{"compound": "Nb-doped Σ3(110) twist grain boundary in bcc molybdenum", "system": "solute at the most compressed Mo site of the GB, 1 atom per 0.84 nm²", "method": "r2SCAN", "remark": "this method missed its lab check", "segregation energy from a substitutional site in bulk Mo (negative if bound) [eV]": 0.05}